Calculated properties

Calculations on tetragonal In5AlN6 in P-4m2, No. 115 (+2.25% equibiaxial strain in (001), other strain components zero) with PET-OMAD-S (machine-learned potential) yield an energy relative to the unstrained cell of 13.26 meV/atom and a mean in-plane stress, positive in tension of 6.187 GPa.
With CHGNet 0.3.0 (machine-learned potential), we obtain for orthorhombic Ti2VWSi8 in C222, No. 21 (under biaxial strain of -1% in the (001) plane) an energy relative to the unstrained cell of 1.729 meV/atom and a mean in-plane stress, positive in tension of -2.200 GPa.
With PET-OMat-S (machine-learned potential), we obtain for tetragonal SrCa6Cd in P4/mmm, No. 123 (under biaxial strain of -1.6% in the (001) plane) (remark: doubtful: it relaxed to a cell whose proportions differ from the given one's by over 8%) an energy relative to the unstrained cell of 0.825 meV/atom and a mean in-plane stress, positive in tension of -0.206 GPa.
Calculations on tetragonal La2PbS4 in I-42d, No. 122 (+3% [110] uniaxial strain, lateral dimensions fixed) with PET-MAD-S 1.6+D3(BJ) (machine-learned potential) yield an energy relative to the unstrained cell of 5.151 meV/atom and a uniaxial stress, positive in tension of 1.910 GPa.
Calculations on TiCoIrAl in Pmmm (+1% biaxial strain in the (010) plane) with DFT (PBE) (remark: doubtful) yield an energy relative to the unstrained cell of 2.449 meV/atom.
Calculations on trigonal Ag8Cu7Al in P3m1, No. 156 (+1.5% [11-20] uniaxial strain, lateral dimensions fixed) with PET-OMat-S (machine-learned potential) yield an energy relative to the unstrained cell of 1.474 meV/atom and a uniaxial stress, positive in tension of 2.008 GPa.
With PET-MAD-S 1.6 (machine-learned potential), we obtain for tetragonal Cu2CdTiS4 in I-42m, No. 121 (-2.25% equibiaxial strain in (110), other strain components zero) an energy relative to the unstrained cell of 11.26 meV/atom and a mean in-plane stress, positive in tension of -4.252 GPa.
Calculations on BaMg2Bi2 in P-3m1 (+2.4% uniaxial strain along [0001], other dimensions held) with DFT-LDA yield an energy relative to the unstrained cell of 3.665 meV/atom and a uniaxial stress, positive in tension of 1.499 GPa.
Calculations on tetragonal Cs3ZnCl5 in I4/mcm, No. 140 (+1.5% [100] uniaxial strain, lateral dimensions fixed) with DFT (PBEsol) yield an energy relative to the unstrained cell of 0.230 meV/atom and a uniaxial stress, positive in tension of 0.272 GPa.
Calculations on phenacite-type Ge3N4 (under uniaxial strain of +1.5% in the [1-100] direction) with DFT (PBEsol) yield an energy relative to the unstrained cell of 1.765 meV/atom and a uniaxial stress, positive in tension of 3.232 GPa.
Calculations on trigonal HgZnSSe in P3m1, No. 156 (+1% equibiaxial strain in (11-20), other strain components zero) with DFT (PBEsol) yield an energy relative to the unstrained cell of 1.860 meV/atom and a mean in-plane stress, positive in tension of 1.355 GPa.
Calculations on tetragonal Fe2Pt3Co3 in P4mm, No. 99 (under biaxial strain of +0.8% in the (001) plane) with DFT (PBEsol) (remark: doubtful) yield an energy relative to the unstrained cell of 1.495 meV/atom.
With rigid-ion Morse (force field), we obtain for hexagonal GeO2 (under biaxial strain of -0.75% in the (11-20) plane) an energy relative to the unstrained cell of 0.213 meV/atom and a mean in-plane stress, positive in tension of -0.271 GPa.
Calculations on Si2GeSn in R3m (+3% biaxial strain in the (10-10) plane) with GFN1-xTB (tight binding) yield an energy relative to the unstrained cell of 17.53 meV/atom and a mean in-plane stress, positive in tension of 3.620 GPa.
Calculations on rhombohedral ordered Ge0.25Si0.75 in R3m, No. 160 (under biaxial strain of +1.2% in the (0001) plane) with Tersoff (force field) yield an energy relative to the unstrained cell of 3.782 meV/atom and a mean in-plane stress, positive in tension of 2.408 GPa.
With PET-MAD-S 1.6 (machine-learned potential), we obtain for tetragonal Sr2TiSnO6 in I4/m, No. 87 (under biaxial strain of -0.5% in the (001) plane) an energy relative to the unstrained cell of 0.594 meV/atom and a mean in-plane stress, positive in tension of -1.516 GPa.
With PET-OMat-S (machine-learned potential), we obtain for monoclinic Au2PbS3 in Cc, No. 9 (under uniaxial strain of +0.5% in the [010] direction) (remark: doubtful) an energy relative to the unstrained cell of 0.024 meV/atom and a uniaxial stress, positive in tension of 0.044 GPa.
Calculations on MnTe in P63/mmc (+3% biaxial strain in the (11-20) plane, other dimensions held) with MACE-MPA-0 (machine-learned potential) yield an energy relative to the unstrained cell of 10.40 meV/atom and a mean in-plane stress, positive in tension of 2.301 GPa.
With PET-OMat-S+D3(BJ) (machine-learned potential), we obtain for rhombohedral Zn3InGaO6 in R3m, No. 160 (+3.6% [1-100] uniaxial strain, lateral dimensions fixed) an energy relative to the unstrained cell of 10.26 meV/atom and a uniaxial stress, positive in tension of 7.385 GPa.
With rev-vdW-DF2, we obtain for trigonal Ge2InGaTe5 in P3m1, No. 156 (under biaxial strain of +2.25% in the (0001) plane) an energy relative to the unstrained cell of 5.755 meV/atom and a mean in-plane stress, positive in tension of 1.408 GPa.
Calculations on tetragonal TiTaRu2 in P4/mmm, No. 123 (under biaxial strain of -0.5% in the (001) plane) with PET-MAD-S 1.6 (machine-learned potential) yield an energy relative to the unstrained cell of 0.566 meV/atom and a mean in-plane stress, positive in tension of -1.160 GPa.
With PET-OMAD-S+D3(BJ) (machine-learned potential), we obtain for chalcopyrite CuGaSe2 (+3% equibiaxial strain in (001), other strain components zero) an energy relative to the unstrained cell of 17.23 meV/atom and a mean in-plane stress, positive in tension of 4.136 GPa.
With PET-OMat-S (machine-learned potential), we obtain for a 2D sheet of BiSbSe3 (both in-plane lattice constants changed by +2%) an energy relative to the unstrained cell of 5.407 meV/atom and a mean in-plane stress, positive in tension of 1.415 N/m.
With DFT (PBEsol), we obtain for Cd2SSe in P3m1 (-1.5% biaxial strain in the (0001) plane) an energy relative to the unstrained cell of 3.623 meV/atom and a mean in-plane stress, positive in tension of -1.380 GPa.